Calculated properties

AgGa5S8 [P-42m]; r²SCAN (remark: signs depend on the cell's orientation); piezoelectric constant e$_{14}$: -0.12 C/m²; piezoelectric constant e$_{36}$: -0.14 C/m²